Computed values

Crystal & Space group & System & Functional & Density of states within about 0.4 eV of the Fermi level [states/eV per atom] \\
\hline
beta-Bi$_2$Pd & - & neutral Bi vacancy defect, (001)-oriented, in-plane biaxial strain of -1.2%, supercell size 27 atoms & r²SCAN+SOC & 0.329 \\
ScNb$_3$Re$_2$ & Cm, #8 & - & rev-vdW-DF2 & 0.573 \\